{"compound": "ZrTi₃Si₃Ge", "space_group": "Pm", "system": "applied [100]–[010] shear of +1.8%", "method": "HSE06", "electronic DOS in a window of about ±0.2 eV centered on the Fermi energy [states/eV per atom]": 0.246}
{"compound": "HfWV₂Si₄", "space_group": "Pmm2", "method": "r²SCAN", "electronic DOS in a window of about ±0.2 eV centered on the Fermi energy [states/eV per atom]": 0.550, "polycrystalline shear modulus in the Voigt-Reuss-Hill approximation [GPa]": 65.81, "Young's modulus (Voigt–Reuss–Hill average) [GPa]": 175.1, "polycrystalline Poisson's ratio ν (Hill average)": 0.331, "longitudinal acoustic velocity (polycrystalline average) [km/s]": 5.633, "speed of sound (shear waves, polycrystal) [km/s]": 2.834}